## SiSn (Cm)
PBEsol results
volume: 26.6 A^3/atom